Calculated properties

According to r²SCAN, C trapped at a vacancy of Ti in TiAl (space group P4/mmm) (C next to 2 Al and 3 Ti) (remark: run without spin, though r2SCAN would give the crystal moments) has a shortest C-Al distance of 2.01 Å, a shortest C-Ti distance of 2.02 Å and a distance of C from the nearest ideal Ti site (a vacated one) of 1.87 Å.